{"compound": "Sr3SSe2", "space_group": "No. 71", "method": "PBEsol", "transverse speed of sound in a polycrystal [km/s]": 2.661, "elastic Debye temperature [K]": 286.4}